GGA-PBEsol run on FeSi-type cobalt monosilicide finished: ρ = 6.790 g/cc, mean nearest-neighbour distance = 2.305 angstrom, a-axis lattice constant = 4.399 angstrom, ⟨dNN⟩ (Co site, 13-fold coordination) = 2.518 angstrom [measured: density 6.65 g/cm³ (cubic), a = 4.444 Å (B20)]
GGA-PBEsol run on rock-salt SrSe [Fm-3m], +2.4% uniaxial strain along [001] finished: ρ = 4.570 g/cc, mean nearest-neighbour distance = 3.089 angstrom, min. Sr–1NN distance = 3.089 angstrom, longest center-to-vertex distance in the Sr coordination polyhedron = 3.172 angstrom, mean transverse strain ε_trans = -0.285 % [measured: unstrained SrSe (NaCl type, Fm-3m): density 4.53 g/cm³ (calculated (X-ray) density)]